Computed values

## amorphous In-Ga-Zn oxide (In:Ga:Zn = 3:2:1), O atom (bonded to 1 In and 2 Ga; to 2 In and 2 Ga without the defect; 2.53 Å from the defect) at interstitial H (charge -1; as H on metal; nearest metals In at 1.8 Å, In at 1.9 Å, Ga at 2.9 Å, Ga at 3.0 Å and Ga at 3.1 Å)
r2SCAN results
remark: such values missed their lab check; a learned potential made the glass; usually not the lowest form at this charge; includes a lasting rearrangement of the glass
nuclear quadrupole coupling constant C_Q of ¹⁷O: 4.48 MHz
asymmetry parameter of the nuclear quadrupole interaction: 0.66

## adsorbate-free α-Al2O3(0001), band of the Mo-O stretch of O bonded to two Al and Mo (mixed with the skeletal bend at Al bonded to six O; one mode per cell) at the reacting site after the step MoF6 → MoF5* + F*, 1.4 nm² surface cell
PBEsol results
remark: not checked against measurements; the product may have lower forms
infrared intensity per cell for polarization perpendicular to the surface: 31 km/mol

## a 6-atom Pd cluster on a free monolayer of MoS2, with one top S in 16 missing, lowest form found, unreacted with the surface
rev-vdW-DF2 results
remark: the same calculation in r2SCAN+rVV10 missed its lab check; each separated part has a vacancy of its own
E_b/n relative to isolated adatoms (positive = attractive): -1.10 eV
detachment energy of one atom to an isolated adatom: -0.63 eV
ΔE of fission into supported clusters of size 4 and 2: -0.17 eV
ΔE of fission into supported clusters of size 3 and 3: 0.06 eV

## ordered Hf0.5Zr0.5O2 [Pc], complex formed by an oxygen monovacancy and a silicon substitutional on hafnium (V_O–Si_Hf), at an O site coordinated by 2 Hf and 2 Zr (mean distance 2.19 Å), magnetic moment 1 μB in charge state +1 and 0 μB in charge state 0, metastable configuration in charge state 0
HSE06 results
remark: one charge is never the lowest (negative U); such values missed their lab check
Franck–Condon energy E_FC in final charge state +1, from the ground-state geometry of initial charge state 0: 0.90 eV
S_HR in charge state +1, from the geometry of charge state 0: 23
effective phonon frequency ħΩ for charge state +1 in the +1/0 configuration coordinate diagram: 31 meV
Franck–Condon energy E_FC in final charge state 0, from the ground-state geometry of initial charge state +1: 0.84 eV
S_HR in charge state 0, from the geometry of charge state +1: 22
effective phonon frequency ħΩ for charge state 0 in the +1/0 configuration coordinate diagram: 31 meV

## amorphous ternary oxide containing gallium and zinc in a mole ratio of 1 to 1, O atom (neighbours Ga at 1.81 Å (which has 4 O), Zn at 1.90 Å (4 O), Zn at 1.98 Å (4 O)), quenched sample no. 5, free of defects, convolved with a 1 eV broadening function, energies calibrated on the observed peak of ZnO
LAK with a full core hole on r2SCAN geometries results
remark: not checked against measurements; a learned potential made the glass
σ_peak of the O K-edge absorption (single peak): 1.10 Mb

## Ge (Fd-3m) doped with 0.781 at.% substitutional O (3.4×10²⁰ cm⁻³), periodic array of neutral dopants, at the undoped r2SCAN lattice, site symmetry mm2, no spin-orbit coupling, conduction band edge taken at L
TASK on r2SCAN geometries results
remark: not checked against measurements; another form is close in energy, and other methods may prefer it; its carriers are neither clearly free nor bound
dopant-induced shift of the lowest CBM sublevel: -0.144 eV
spectral weight of the lowest sublevel of the split CBM: 13 %
ΔE of the second-lowest split CBM level (doped minus undoped): -0.034 eV
spectral weight of the first excited sublevel of the split conduction band minimum (CBM): 9 %
dopant-induced energy shift of the third-lowest level arising from conduction-band-edge splitting: 0.036 eV
spectral weight of the third-lowest level into which the conduction band edge splits: 25 %

## clean Ag(111) single-crystal surface, ordered monolayer of the carboxylic acid C13H10O2 (R-COOH → RCOO* + ½ H2, R = biphenyl-4-yl), molecules packed at 4.63 per nm², 2 to a cell
rev-vdW-DF2 results
remark: this kind of calculation missed its lab check; such changes were mostly too negative
work function shift relative to the uncoated surface: -0.87 eV

## elementary step Si2H6* → SiH3SiH2* + H* on TaSi2(10-12) (Si termination) with CH3 pre-adsorbed at 7.9 per nm², supercell area of 1.53 nm²
harmonic transition-state theory on rev-vdW-DF2 results
remark: this method missed its lab check on clean surfaces' barriers; the surface itself rearranges; the layer rearranges into a higher form than its reference, and a lower one may exist; an adsorbed state may be short-lived; the layer has a lower arrangement that the search missed; the barrier may be too low, as DFT didn't follow the whole path
300 °C reverse rate constant per site at unit coverages, log10(k/s⁻¹): 0.8

## reaction Mo((CH3)3CN)2(N(CH3)2)2* → Mo((CH3)3CN)(N(CH3)2)2* + (CH3)3CN* on Si-terminated tetragonal MoSi2(112) precovered with 19.4 Mo per nm², supercell area of 1.65 nm²
rev-vdW-DF2 results
remark: this method missed its lab check on clean surfaces' barriers; an adsorbed state may be short-lived; only an estimate, as no saddle converged
energy barrier for the surface reaction from the adsorbed initial state: 0.31 eV

## product complex (PC) for the ligand exchange InF3(g) + SnCl4(g) → InClF2(g) + SnCl3F(g), singlet spin state
PBE0-D3(BJ)//ωB97X-D3(BJ) results
remark: not checked against measurements
H(298 K) − ΣH(free reactants, 298 K): -135.2 kJ mol⁻¹

## bare m-HfO2(001) surface, surface O atom (bonded to 2 Hf; level with the adsorbate-free surface's top heavy atom) beside reacted Ta(NMe2)5 (split into C8H24N4Ta (on Hf and O) and C2H6N (on Hf)), at a coverage of 0.95/nm²
r2SCAN on r2SCAN+rVV10 geometries results
remark: the surface is metastable, as it has a lower form; includes a rearrangement of the slab; other products may be lower
Bader atomic charge q(O) in the electronic ground state: -1.24 e
O Bader charge (core-hole state, incl. hole charge): -0.75 e

## gas-phase reaction between SiH2I2 and SiCl3 yielding SiH2I and SiCl3I by abstraction
transition-state theory with Eckart tunneling on ωB97M-V//ωB97X-D3(BJ) results
log₁₀ of the second-order rate constant (cm³ molecule⁻¹ s⁻¹) in the infinite-pressure limit at 100 °C: -16.7
log₁₀ of the second-order rate constant (cm³ molecule⁻¹ s⁻¹) in the infinite-pressure limit at 200 °C: -16.2
log₁₀ of the second-order rate constant (cm³ molecule⁻¹ s⁻¹) in the infinite-pressure limit at 300 °C: -15.9
log₁₀ of the second-order rate constant (cm³ molecule⁻¹ s⁻¹) in the infinite-pressure limit at 400 °C: -15.6

## Ga-As bond breaking by HF(aq) in GaAs modeled as a Ga(OH)2(H2O)-AsH2 cluster, 6 extra explicit H2O, [etchant] = 1 M, incoming ligand coordinates to the metal first
ωB97M-V/SMD//B3LYP-D4 results
remark: this method missed its lab check; includes the metal's uptake of water; the metal may hold too few waters
reactant-complex free energy at 25 °C, referenced to the free reactants: -19.1 kJ mol⁻¹
activation free energy from the separated reactants to the first transition state (Ga–F bond formation) at 25 °C: 11.8 kJ mol⁻¹
ΔG(INT1) at 25 °C relative to separated reactants (scissile bond intact, incoming non-water ligand coordinated to the metal): -28.8 kJ mol⁻¹
Gibbs free energy change from the isolated reactants to the second transition state (involving 2 H transfers) at 25 °C: 45.7 kJ mol⁻¹
G_rel of intermediate 2 after coordination of a new non-water ligand to the metal and before bond cleavage (25 °C, reference: separated reactants): -3.3 kJ mol⁻¹
ΔG_PC relative to isolated reactants (T = 25 °C): -24.5 kJ mol⁻¹

## single Rh adatom on clean GaAs(110)
HSE06//r2SCAN+rVV10 results
remark: the same calculation in r2SCAN+rVV10 missed its lab check on barriers; it lies within the top layers, so is no ordinary adatom; the saddle lies beneath the surface
E_a for hopping along the second-fastest diffusion direction: 1.310 eV

## alpha-GaN, complex formed by an iron substitutional on gallium and a beryllium substitutional on gallium (Fe_Ga–Be_Ga), charge -1, spin 5/2, about C1 symmetry, nucleus: Ga with 4 N at 1.94 to 1.96 Å, 3.24 Å from the atom with the most spin
DD-PBE0 on HSE06 geometries results
C_Q(⁶⁹Ga): 2.39 MHz
N↑ − N↓ in the atom's Voronoi cell: 0.009 electrons

## near-interface V_O, SiO2 on the polar faces of GaN, 3.0 Å into the amorphous SiO2 from interface 1, the Ga face, (0001), of GaN against SiO2, total charge 0, reaction: among the atoms of Si-Si + HF, a step that breaks Ga-F, Si-Si and O-H and forms Ga-H, Si-F and Si-F
HISS results
remark: one path at one site in one model; not checked against measurements
relative energy of the initial state (zero: separated neutral site and HF gas molecule): -1.20 eV
E_FS relative to neutral site + HF(g): -2.45 eV

## HfF4(100), reaction Hf* + 4 F* + 2 Hdmae(g) → Hf vacancy + HfF2(dmae)2(g) + 2 HF(g) (dmae = 2-dimethylaminoethoxide) at a top Hf atom (originally bonded to 6 F), 1.52 nm² supercell
r2SCAN+rVV10 results
remark: this method missed its lab check on which materials etch
net reaction energy per atom removed: 3.25 eV

## organosilicate glass (SiCOH) with CH3/Si = 1/3 (Si30C10O55H30 model), reaction Si-CH3 + CH3OH → Si-OCH3 + CH4 of one molecule with one Si-CH3 bond, one bond chosen as typical, d = 1.83 Å, attacked Si: O 1.61/1.62/1.64 Å, C 1.83 Å, leaving C: 3 H + 1 Si, at 110/111/112° to the bond
r2SCAN+rVV10 results
remark: this method missed its lab check on reaction energies; the glass is a bond-switching model
reaction energy (relative to the gas-phase molecule and pristine glass, by-product in the gas phase, negative if exothermic): -1.27 eV

## the gas-phase ion-pair formation e⁻ + MnCp(CO)2(NH3) → Mn(CO)2(NH3)⁺ + Cp⁻ + e⁻
PBE0-D3(BJ)//ωB97X-D3(BJ) results
remark: not checked against measurements
thermodynamic energy threshold E_thr at 0 K: 7.46 eV

## α-cristobalite SiO2(101) with a single-silanol density of 4.9 nm⁻², band of the rock of OH2 bonded to La (mixed with the wag of OH2 bonded to La; one mode per cell) at the reacting site after the step La-O-H* + Hf(NMe2)4 → La-O-Hf(NMe2)3* + HNMe2 (earlier: LaCp3 binds at O-H and loses Cp as CpH, then H2O replaces the grafted group's Cp with OH, releasing CpH (twice)), 1.6 nm² surface cell
r2SCAN+rVV10 results
remark: other bonds also changed, which the equation doesn't show; the product may have lower forms
relative weight of the specified vibration in the band: 39 %

## gas-phase dissociative ionization e⁻ + TaO(OH)(OtBu)2 → Ta(OH)(OtBu)2⁺ + O + 2 e⁻
B2GP-PLYP-D3(BJ)//ωB97X-D3(BJ) results
remark: not checked against measurements
thermodynamic energy threshold E_thr at 0 K: 13.60 eV

## wurtzite AlN with Mg and Zr substituting for 25% and 25% of all cations, respectively, and confined to every second (0001) plane, homogeneous ferroelectric switching via the layered hexagonal (h-BN-like) state, Al24Mg12Zr12N48 supercell, zero external stress
LDA results
remark: the same calculation in r2SCAN+rVV10 missed its lab check; real films switch at far lower fields
intrinsic E_c from the steepest slope of the path (forward): 7.4 MV/cm
theoretical intrinsic coercivity from the steepest slope of the polarization-reversal path, backward: 7.4 MV/cm

## reaction Cu(P(CH3)3)(acac)* → Cu(acac)* + P(CH3)3* on Al-terminated θ-CuAl2(001) precovered with 5.5 C2H5 per nm², 1.83 nm² cell, acac: acetylacetonate
optB88-vdW//rev-vdW-DF2 results
remark: the same calculation in rev-vdW-DF2 missed its lab check on clean surfaces' barriers; the surface itself rearranges; the layer rearranges into a higher form than its reference, and a lower one may exist; a lower path, on which other bonds change too, may exist; any barrier to entering the layer is left out
E_a,app (from the gas-phase reactant): -0.43 eV

## gaseous As(CF3), name: (trifluoromethyl)arsenic
binary-encounter-Bethe (BEB) theory on G0W0 levels//ωB97X-D3(BJ) results
remark: not checked against measurements
total electron-impact ionization cross section at 100 eV: 8.47 Å²
total electron-impact ionization cross section at 200 eV: 7.29 Å²
total electron-impact ionization cross section at 500 eV: 4.61 Å²
total electron-impact ionization cross section at 1000 eV: 2.88 Å²

## I-doped SnO2 (P42/mnm, 2.08% of O sites substituted, 1.1×10²¹ cm⁻³), periodic neutral dopants, r2SCAN lattice of the undoped material, dopant site symmetry m, SOC not included
HSE06 on r2SCAN geometries results
remark: not checked against measurements; another form is close in energy, and other methods may prefer it
v_doped/v_undoped (band velocity at the Fermi surface, supercell folding corrected): 1.02
spectral weight of the unfolded band at the Fermi surface: 91 %
relative I weight in the band's Fermi-surface states: 2.5 %
projection of the pristine host band onto the atom the dopant replaces, at the Fermi surface: 0.9 %

## Zn-doped rock-salt CaO (2 Zn replacing Ca in 16 formula units), one quasi-random cell, stress-free, space group Fmm2
r2SCAN+rVV10 results
remark: not checked against measurements
effective number of neighbours coordinating calcium: 6
maximum Ca displacement from the ideal position: 0.05 angstrom
maximum O displacement from the ideal position: 0.13 angstrom

## clean Al(111) single-crystal surface, ordered monolayer of the phosphonic acid C10H6F17O3P (R-PO(OH)2 → RPO3H* + ½ H2, R = 1H,1H,2H,2H-perfluorodecyl)
r2SCAN+rVV10 on rev-vdW-DF2 geometries results
remark: this kind of calculation missed its lab check
grafting density σ with minimum energy per molecule (σ = 2.42, 2.9 or 3.63): 3.63 molecules/nm²

## SiO2/Si(110), Si atom (bonded to 1 O at 1.65 Å and 3 Si at 2.33 to 2.38 Å; bonded to the added O; 0.8 Å into the Si from the interface) at interstitial O (charge 0; 0.7 Å into the Si from the interface) in a stack
HSE06 ΔSCF results
remark: atoms' shifts narrowly missed their lab check; one small model of the interface; the frozen core made Si's shifts 12% too large in test molecules
defect-induced shift in the Si 2p binding energy of the same atom: 0.75 eV

## H_i defect in amorphous In-W-Zn oxide, cation ratio In:W:Zn = 3:1:2, Fermi level at the conduction band edge, relative to ½H2
HSE06 results
remark: a learned potential made the glass; the activation energy is too high, to judge by measurements on In-Ga-Zn oxides
σ(E_f,min + E_m,LR) over samples, q = +1: 0.05 eV

## diamond-cubic Ge [Fd-3m], vanadium interstitial defect, lowest formation energy configuration for each q
r2SCAN results
charge-state +2 relaxation volume, Fermi level pinned to the valence band edge: 14.4 Å3
relaxation volume in charge state +2 with the Fermi level at the conduction band minimum: 29.3 Å3
dΔE_f/dε for (001) in-plane biaxial strain (positive in tension), q = +2, ε_F = 0 at the VBM: -84 meV/%
formation energy strain slope, uniaxial tension ∥ [110], q = +2, E_F − E_VBM = 0: -41 meV/%

## uncovered (111) face of iridium, band of the antisymmetric C-H stretch of CH3 bonded to Ga (4 modes per cell) at the reacting site after the step GaMe3 → GaMe2* + Me*, 1.0 nm² surface cell
rev-vdW-DF2 results
remark: such values missed their lab check in r2SCAN+rVV10; the product may have lower forms
intensity-weighted mean harmonic frequency: 3032 cm⁻¹

## amorphous ZnSnO3, one Ne atom, at one cell's bottleneck, in a ring of 4 Sn, 1 Zn and 5 O atoms, centred 1.63 Å from the nearest atom of the undisturbed glass, closest contact Ne to O 2.20 Å
rev-vdW-DF2 on r2SCAN+rVV10 geometries results
remark: not checked against measurements; a learned potential made the glass; the energy may include a settling of the glass; a lower site may be missing
diffusion energy barrier ΔE_diff (top of the easiest pathway through the glass, with the lowest-energy site as zero): 1.40 eV